monoclinic AsHLiO10P3 [C2, monoclinic] / DFT (PBE) / CBM effective mass 0.85 mₑ
zinc blende GaP, biaxially strained by +2% in the (110) plane, cell otherwise fixed / DFT (LDA) / CBM effective mass 0.18 mₑ; vs measured: unstrained GaP (F-43m): electron mass = 0.34 m_e (minimum on [100] axis, liquid-helium temperature)
SeBr [Aea2], at 6 GPa / DFT (LDA) / CBM effective mass 0.37 mₑ
Mg2ZnCdO4 [P-4m2], -1% uniaxial strain along [110] / DFT (PBEsol) / CBM effective mass 0.24 mₑ
monoclinic Pb6SSe5 [C2/m, monoclinic] / DFT (PBE) (remark: doubtful) / CBM effective mass 0.13 mₑ
Cd5ZnS5Se [P2], -1.5% uniaxial strain along [001] / DFT (PBEsol) / CBM effective mass 0.11 mₑ
tetragonal Li2NbO6Ta [P4/m, tetragonal] / PW91 / CBM effective mass 0.46 mₑ
triclinic AsBiF12Li2 [P-1, triclinic] / DFT (PBE) / CBM effective mass 2.01 mₑ